DFT results

ScIn2AlN4 (R-3m), at 2 GPa; PBEsol; average volume per atom: 11 Å³/atom
Ga4PAs3 (P-4m2); PET-OMat-S (machine-learned potential); average volume per atom: 23 Å³/atom
Y-Rh-In-Ga compound YRhInGa<sub>4</sub> (P4/mmm, No. 123); MS1; DOS near E<sub>F</sub> (about ±0.2 eV): 0.268 states/eV per atom
Nb-Ru-Ni-Al compound NbRuNiAl (I-4m2, No. 119), under an applied pressure of 4 GPa; HSE03+SOC; calculated energy gap: 0.0 eV
Hf<sub>2</sub>O<sub>8</sub>PbSi (Cmm2, No. 35); DD-r²SCANH; calculated energy gap: 3.7 eV
NbRh3 (Pm-3m); r²SCAN+SOC; DOS near E<sub>F</sub> (about ±0.2 eV): 0.525 states/eV per atom; average Fermi velocity: 5.453 10⁵ m/s
C15 Co<sub>2</sub>Ti; r2SCAN; DOS near E<sub>F</sub> (about ±0.2 eV): 1.339 states/eV per atom
Li-In compound Li<sub>2</sub>In (I4/mmm, No. 139); r2SCAN; ρ(300 K): 14 uOhm cm